Task: estimate the DFT-PBE result for PbSe2O5 (space group P21/c).
Answer: hole mass (harmonic mean over directions) 1.502 m_e

Q: What does r2SCAN+D3(BJ) give for K2CuBiI6 (space group No. 225)?
A: The computed smallest direct gap is 1.371 eV.

Q: What does DFT-PBEsol give for Cd2ZnTe3 (space group I-4m2)?
A: The lattice constant a is 4.478 Å, the lattice constant c is 19.17 Å, the density is 5.816 g/cm³ and the mean distance to the nearest neighbour is 2.727 Å.

Q: What does DFT-PBEsol give for NbAs (space group No. 109) (uniaxially strained by +2.4% along [001])?
A: The mean transverse strain is -0.662 %.

Q: What does SCAN give for ordered Mg0.4Zn0.6O (space group No. 160) (biaxial ε_∥ = +2.4%, (0001) plane)?
A: The computed band gap is 1.62 eV.
When Mg0.4Zn0.6O (alloy, wurtzite, P63mc) is measured, the optical gap is 4.35 eV (film, 298 K, direct-gap plot, excitonic edge, barrier layer, optical transmittance).

Task: estimate the r2SCAN+D3(BJ) result for PbHgSSe (space group No. 187) (remark: doubtful: it includes the strain energy of another functional's geometry).
Answer: formation energy -0.22 eV/atom

Q: What does DFT (r2SCAN) give for NaLiAu2Ge2 (space group No. 44) (biaxial ε_∥ = +2.4%, (100) plane)?
A: The longest distance from Li to its first shell of neighbours is 3.723 Å and the strain normal to the (100) plane is -2.609 %.

Q: What does DFT-PBE give for Mn5HgTe6 (space group No. 156)?
A: The density is 5.193 g/cm³, the mean distance to the nearest neighbour is 2.767 Å, the lattice constant a is 4.552 Å, the lattice constant c is 22.11 Å and the mean distance from the Mn site to its 4 nearest neighbours is 2.766 Å.